amorphous HfO2 with 6.7 OH per 100 Å² of surface, ZrCl4 adsorbed on a full inhibitor layer of butanethiol (bound by BuSH + OH* → C4H9S* + H2O; 3.3 per nm²), less one molecule per cell,, 1.19 nm² cell by transition-state theory on optB88-vdW//r²SCAN+rVV10 (remark: not checked against measurements; one patch of a glass that a learned potential made; with estimated vibrations) → Arrhenius E_des for intact molecular desorption at 250 °C 1.71 eV, log10 of the rate constant for non-dissociative desorption in s⁻¹ at 150 °C -1.3, log10 of the rate constant for non-dissociative desorption in s⁻¹ at 250 °C 2.6, log10 of the rate constant for non-dissociative desorption in s⁻¹ at 350 °C 5.2
amorphous SiO2 (4.1 OH per nm²) after chemisorption of cyclopentadienylcobalt dicarbonyl as O-Co(CO)2* at O-H* sites with release of CpH, reaction Co(CO)2* + H2 → CoH(CO)2* + H* (with that H on an atom that held the fragment), 1.45 nm² cell by optB88-vdW//r²SCAN+rVV10 (remark: not checked against measurements; one patch of a glass that a learned potential made; other bonds change too; the precursor's own reaction is doubtful; the slab has a lower form) → final-state energy with products adsorbed, relative to reactants at infinite separation 0.20 eV
Ru(0001) with 1 ML of H in fcc hollow sites, reaction HfCp(NMe2)3 → Hf(C5H5)(NMe2)2* + NMe2* (HfCp(NMe2)3 = (cyclopentadienyl)tris(dimethylamido)hafnium), 1.01 nm² cell by RPBE//r²SCAN+rVV10 (remark: r2SCAN+rVV10 missed its lab check on barriers; a lower, reacted state exists; an approximate top, which may be no true saddle; crowded by its periodic images) → activation energy Ea referenced to the adsorbed state 2.58 eV
F-covered TiN(111) with all sites of the next N plane occupied by F, MoOCl4 adsorbed, 0.93 nm² cell by r²SCAN+rVV10 (remark: includes a rearrangement of the surface) → change in the surface-normal dipole moment per cell on adsorption, positive if its positive end is on the vacuum side -0.60 e Å, adsorbate-induced work function shift 1.15 eV, vibrational zero-point term in the adsorption energy 0.03 eV, harmonic adsorption entropy at 250 °C and 1 bar -188 J/(mol K)
bare (111) face of copper, (ethylcyclopentadienyl)(pyrrolyl)ruthenium adsorbed on a full inhibitor layer of aniline (bound by aniline → C6H6N* + ½ H2; 5.4 per nm²), less one molecule per cell,, 1.48 nm² cell by transition-state theory on optB88-vdW//r²SCAN+rVV10 (remark: not checked against measurements; with estimated vibrations) → log10 of the rate constant for non-dissociative desorption in s⁻¹ at 150 °C 10.1, log10 of the rate constant for non-dissociative desorption in s⁻¹ at 250 °C 11.6, log10 of the rate constant for non-dissociative desorption in s⁻¹ at 350 °C 12.6
bare (110) face of tungsten, reaction MoO2Cl2 → MoO2Cl* + Cl* at a full inhibitor layer of aniline (bound by aniline → C6H6N* + ½ H2; 2.7 per nm²), less one molecule per cell,, 1.48 nm² cell, gas at 10 Pa by transition-state theory on rev-vdW-DF2//r²SCAN+rVV10 (remark: not checked against measurements; with estimated vibrations) → log10[k(400 °C)/s⁻¹] for the adsorbed precursor state reacting 9.9